DFT results

Task: estimate the HISS result for a neutral Pt-on-Sn antisite (site 2 of 3) in Ca2RhPt3Sn4 (P-4m2) (30-atom cell).
Answer: N(E) within ~0.4 eV of E_F 0.373 states/eV per atom

Q: What does HSE06 give for a neutral Sn vacancy in Au3InSnBi (R3) (24-atom cell)?
A: The N(E) within ~0.4 eV of E_F is 0.337 states/eV per atom.

Q: What does LDA give for Hf_Lu in AlAuLu (P31m) (1 in every 9 substituted)?
A: The N(E) within ~0.4 eV of E_F is 0.482 states/eV per atom.

Q: What does HISS give for neutral Va_Mo (site 2 of 3) in Mo5V4 (C2/m) (cell size N_atoms = 36)?
A: The N(E) within ~0.4 eV of E_F is 0.591 states/eV per atom.

Task: estimate the vdW-DF2 result for Ni_Ru in Al3CoRu2 (P-3m1) (1 in every 12 substituted).
Answer: N(E) within ~0.4 eV of E_F 0.620 states/eV per atom

Q: What does r2SCAN+D3(BJ)+SOC give for neutral Va_Nb in Nb2ScSi2 (P4/mbm) (cell size N_atoms = 30)?
A: The N(E) within ~0.4 eV of E_F is 0.557 states/eV per atom.

Task: estimate the LDA result for Zr6C3O2 (C2/m).
Answer: N(E) within ~0.4 eV of E_F 0.306 states/eV per atom

Q: What does HSE06 give for Nb2HfSr3O9 (P4/mmm)?
A: The N(E) within ~0.4 eV of E_F is 0.146 states/eV per atom.